Formula; Space group; Functional; Remark; Formation energy from the elements [eV/atom]
YGaSn; P6/mmm; SevenNet-0 (machine-learned potential); doubtful: it relaxed to a cell whose proportions differ from the given one's by over 8%; -0.43
NiPt₂Nb; I4/mmm; rev-vdW-DF2; -; -0.60
MgZn7S4Se4; P3m1; DFT (PBEsol); -; -0.80
Ag₂P₂O₇; C2/m; DFT (PBEsol); -; -1.48
HgCu₂GeOTe₃; Cm; hybrid DFT (HSE06); doubtful: it includes the strain energy of another functional's geometry; -0.28
TiCaK₂Se₄; P2/m; PET-MAD-S 1.6 (machine-learned potential); -; -1.60
InTeBr; C2/m; TPSS; doubtful: it includes the strain energy of another functional's geometry; -0.56
Ti4Ru5Al; P4/mmm; DFT (PBEsol); -; -0.75
H3S2; P1; r²SCAN+D3(BJ); -; -0.18
AuAgRb₂H₆; I4/mmm; DFT-LDA; doubtful: it includes the strain energy of another functional's geometry; -0.24
Co₂NiTi; P4/mmm; SOGGA11; doubtful: it includes the strain energy of another functional's geometry; -0.24
BiIn₂Au; R3m; hybrid DFT (HSE06); doubtful: it includes the strain energy of another functional's geometry; -0.07
SnLi₃; Fm3̄m; RPA@r²SCAN; doubtful: it includes the strain energy of another functional's geometry; -0.40
Ag₃Ti; P4/nmm; DFT (r2SCAN); -; -0.03
ordered CdS₀.₇₅Te₀.₂₅; C2/m; DFT (r2SCAN); -; -0.60
Cd2Be3O5; I-4m2; revTPSS; doubtful: it includes the strain energy of another functional's geometry; -1.85
AlAg₂MgBa; I4̄m2; MACE-MPA-0 (machine-learned potential); -; -0.22
BiIn₅Pd₂Ni₂; P3m1; hybrid DFT (HSE06); -; -0.36
ZnMo₂C; R3̄m; DFT (r2SCAN); -; 0.02
CHN; I4mm; HSE06+D3(BJ); doubtful: it includes the strain energy of another functional's geometry; 0.31
ordered WTe₁.₂₅S₀.₇₅; Cm; rVV10; -; -0.29
CuCoWNb; Pmm2; hybrid DFT (HSE06); doubtful: it includes the strain energy of another functional's geometry; 0.39
BaSrGa2F10; Imm2; DFT (PBEsol); -; -3.10
Sc4ZrAg5; P4/mmm; PET-OMat-S (machine-learned potential); -; -0.22